pristine p(2×2)-reconstructed Si(100) with buckled dimers, surface Si atom (bonded to 3 Si, and to Sn of the adsorbate; 0.3 Å below the adsorbate-free surface's top heavy atom) beside reacted SnCl4 (split into Cl2Sn (on Si) and 2 × Cl (on Si)), adsorption density 0.85 nm⁻² / r2SCAN+rVV10 (remark: other products may be lower) / shortest Si–Si bond length: 2.35 Å / max. Si-Si bond distance: 2.40 Å / Si–Sn(ads) bond length: 2.70 Å